Calculated properties

According to transition-state theory on ωB97M-V//r²SCAN+rVV10 (no better than guessing on published processes), the initial uptake of tetrakis(dimethylamido)hafnium after the inhibitor butanethiol (100 Pa; a full layer wherever it stays) on Si0.5Ge0.5(100)-(2×1), with one H on each dimer atom versus amorphous HfO2 with 6.7 OH per nm² (precursor pressure of 10 Pa) (remark: r2SCAN+rVV10 missed its lab check on sticking probabilities; first steps on ideal surfaces, not a film's selectivity; one patch of a glass that a learned potential made; this approach missed its lab check on selectivity; uptake on H-terminated SiGe may be too low; uptake on HfO2 may be too low) has a log10 of the uptake rate on H-terminated SiGe over that on HfO2 (150 °C) of -3.4.